DFT results

crystal	case	method	remark	result
HCHO* → CH₂* + O* on Ir(111) with 2.5 nm⁻² of preadsorbed N,N'-dimethylacetamidinate	1.61 nm² cell, Me-amd: N,N'-dimethylacetamidinate	RPBE//rev-vdW-DF2	any barrier to entering the layer is left out	energy of the transition state relative to the gas-phase reactant 0.83 eV
reaction MoH2Cp2* → MoHCp2* + H* on Mo(321) precovered with 1.8 (Cp) per nm²	1.67 nm² cell	optB88-vdW//rev-vdW-DF2	the same calculation in rev-vdW-DF2 missed its lab check on clean surfaces' barriers; any barrier to entering the layer is left out	energy of the transition state relative to the gas-phase reactant -3.09 eV
reaction Ru(EtCp)2* → Ru(EtCp)* + (EtCp)* on Ru(0001) precovered with 3.8 CO per nm²	1.59 nm² cell	rev-vdW-DF2	this method missed its lab check on clean surfaces' barriers; any barrier to entering the layer is left out; the saddle is mainly another motion than the bond's breaking	energy of the transition state relative to the gas-phase reactant -0.51 eV
Rh(CH₂CHCH₂)(CO)₂* → Rh(CH₂CHCH)(CO)₂* + H* on Rh(211) precovered with 7.5 CO/nm²	1.07 nm² cell	RPBE//rev-vdW-DF2	the barrier may be too high, as the path starts above the reactants' lowest state; the layer rearranges into a higher form than its reference, and a lower one may exist	energy of the transition state relative to the gas-phase reactant 1.81 eV
reaction Ni(tmeda)Cl2* → Ni(CH3N(CH3)CH2CHN(CH3)CH3)Cl2* + H* on Al/Ni-terminated NiAl(110) precovered with 3.0 CH3CH(CH2)CH3 per nm²	1.64 nm² cell, tmeda: tetramethylethylenediamine	RPBE//rev-vdW-DF2	the layer rearranges into a higher form than its reference, and a lower one may exist; may be bound too weakly, as this method favours another spin	energy of the transition state relative to the gas-phase reactant 4.46 eV; energy of the transition state less that on the clean surface, both relative to the gas 1.91 eV